At the r²SCAN+U level, Ca₂NbWO₆ (P2₁/c) shows an enthalpy of formation of -2.94 eV per atom.
According to r²SCAN+rVV10, Eu3GaP3 (Cmce) has a net magnetization of 2.99 μ_B/atom.
According to r²SCAN, Na₃PtO₄ (P2/c) has a Pt–O nearest-neighbor distance of 1.95 Å and a Na–O nearest-neighbor distance of 2.25 Å.
According to HSE, CaRhF5 (C2/c) has a computed energy gap of 3.12 eV.
At the r²SCAN level, Ca4RhGa3 (Pmm2) shows an enthalpy of formation of -0.54 eV per atom.
According to r²SCAN, Sr₂Rh₂ZnIn (Ibam) has a plasma energy of 3.53 eV, an rms electron group velocity at E_F of 5.56 ×10⁵ m/s, an electrical resistivity times electron MFP of 23.8 ×10⁻¹⁶ Ω m², a minimum plasma frequency of 2.02 eV, a maximum plasma energy ħω_p of 4.09 eV and a ρ_0λ along the best axis of 18.4 ×10⁻¹⁶ Ω m².
At the r²SCAN level, Hf₅In (Cmmm) shows an elastic tensor component C11 of 144 GPa, an elastic tensor component C12 of 88.6 GPa, an elastic tensor component C13 of 84.6 GPa, an elastic tensor component C22 of 132 GPa, an elastic tensor component C23 of 98.6 GPa and an elastic tensor component C33 of 135 GPa.
At the r²SCAN level, Pd₂BiSb (Pbcm) shows a color coordinate L* of 86, a colour parameter a* of 1, a b* (CIELAB color) of 7 and a C* of 7.
According to r²SCAN, Ca₃LaZn₄ (P4/mmm) has a spontaneous magnetization of 0.015 T and a P(E_F) of 7 %.
At the r²SCAN+rVV10 level, Rb2Ag2VTe4 (C222) shows an average volume of rubidium atoms by Bader partitioning of 29.6 Å³, an average volume of silver atoms by Bader partitioning of 24.2 Å³, an average volume of vanadium atoms by Bader partitioning of 12.9 Å³ and an average volume of tellurium atoms by Bader partitioning of 44.5 Å³.
At the r²SCAN+U level, Fe2TiO5 (P1) shows a net magnetization of 0.31 μ_B/atom.
According to HSE, Cs2As2OF10 (P21/m) has a computed energy gap of 6.77 eV.
According to r²SCAN+rVV10 shifted to the HSE06 gap, GeSe₂ (Fdd2) has a computed absorption onset relative to the band gap of 0.07 eV, a direct absorption edge (α = 10 μm⁻¹) of 2.91 eV, a direct-transition absorption coefficient α(589 nm) of 0.00 per μm and an ideal solar conversion efficiency of a 0.5 micron thick PV cell without phonon-assisted absorption of 11.2 %.
At the r²SCAN level, Co₅Al (Cmmm) shows a Co 3d contribution to N(E_F) in states per eV per Co atom of 0.58 and an Al 3p contribution to N(E_F) in states per eV per Al atom of 0.23.
At the r²SCAN+rVV10 level, LaRhSb₂ (P4/nmm) shows an absolute local spin moment on Rh including SOC of 0.32 μB and a net spin moment μ_S from a spin-orbit calculation of 0.33 μB per formula unit.
According to r²SCAN+rVV10, C13H9N3O6S2 (P-1) has an average volume of carbon atoms by Bader partitioning of 9.8 Å³, an average volume of hydrogen atoms by Bader partitioning of 5.7 Å³, an average volume of oxygen atoms by Bader partitioning of 16.0 Å³, an average volume of nitrogen atoms by Bader partitioning of 7.0 Å³ and an average volume of sulfur atoms by Bader partitioning of 24.4 Å³.
At the r²SCAN+rVV10 level, HgInSeCl (P3m1) shows an electron effective mass in the ab plane of 0.23 m_e and a conduction-band effective mass along c of 0.29 m_e.
According to r²SCAN, SrGaGe (P-6m2) has a color coordinate L* of 68, a colour parameter a* of -8, a b* (CIELAB color) of -8 and a C* of 12.
At the r²SCAN level, La₂Ga₃Al₅ (P-4m2) shows a plasma energy of 4.64 eV, an rms electron group velocity at E_F of 6.09 ×10⁵ m/s, an electrical resistivity times electron MFP of 15.1 ×10⁻¹⁶ Ω m², a minimum plasma frequency of 4.38 eV, a maximum plasma energy ħω_p of 5.13 eV and a ρ_0λ along the best axis of 11.9 ×10⁻¹⁶ Ω m².
At the r²SCAN level, Sr₂Zn₄InGe₃ (P-4m2) shows an average volume of strontium atoms by Bader partitioning of 19.2 Å³, an average volume of zinc atoms by Bader partitioning of 17.6 Å³, an average volume of indium atoms by Bader partitioning of 24.5 Å³ and an average volume of germanium atoms by Bader partitioning of 25.5 Å³.
At the r²SCAN level, La₃IrGa₃Sn₂ (P-62m) shows a shear modulus of elasticity of 35.1 GPa, an E-modulus of 88.7 GPa, a Poisson ratio of 0.26, a crystallographic density D_x of 7.85 g/cm^3, a bulk modulus B of 61.2 GPa and an A_U of 1.2.
At the r²SCAN level, Rh₅PdZn₆ (Cmmm) shows a Rh 4d contribution to N(E_F) in states per eV per Rh atom of 0.71, a Pd 4d contribution to N(E_F) in states per eV per Pd atom of 0.25 and a Zn 3d contribution to N(E_F) in states per eV per Zn atom of 0.018.
At the HSE level, Na₃Y₃PtO₈ (R-3m) shows a computed E_g (direct) of 3.56 eV, a computed band gap in the presence of spin-orbit coupling of 3.44 eV and a computed E_g^dir (with SOC) of 3.44 eV.
According to r²SCAN, AgZn₂F₆ (P4₂/mnm) has a CBM effective mass of 17.00 m_e.
At the r²SCAN+rVV10 level, C₁₇H₁₇I₂N₂P (P-1) shows a principal component of the electric field gradient at the phosphorus site of -13.6 ×10²¹ V/m² and a P-site field-gradient asymmetry parameter of 0.42.
According to r²SCAN+rVV10, AgBi₃Se₅ (C2/m) has an energy separation between the two highest valence bands of 0.30 eV.
According to HSE, WSe₂ (P6₃mc) has a computed energy gap of 1.57 eV. As measured, WSe2 (phase not stated) has a band gap of 1.2 eV (indirect, bulk, p-type).
According to r²SCAN, CaRh4Zn8 (I4/mmm) has a Rh–Zn nearest-neighbor distance of 2.54 Å and a Ca–Zn nearest-neighbor distance of 2.81 Å.
At the r²SCAN+U+rVV10 level, YCrF₆ (C2/m) shows an effective hole mass in the layer plane of 10 m_e, a valence band DOS mass of 17 m_e, an effective density of states in the valence band at room temperature of 1.8e+21 cm⁻³, a spacing between the uppermost valence band and the next one of like spin of 0.00 eV and an energy separation between the spin-up and spin-down valence-band maxima of 2.01 eV.
At the r²SCAN level, GdDyCu2O2S2 (P4mm) shows a spacing between the uppermost valence band and the next one of like spin of 0.00 eV.
At the r²SCAN level, AuCr₄Se₈ (F-43m) shows an Au 5d contribution to N(E_F) in states per eV per Au atom of 0.51, a Cr 3d contribution to N(E_F) in states per eV per Cr atom of 0.39 and a Se 4p contribution to N(E_F) in states per eV per Se atom of 0.45.
At the r²SCAN+rVV10 level, Fr₅Sb₂Br₁₂ (C2/m) shows an enthalpy of formation of -1.34 eV per atom.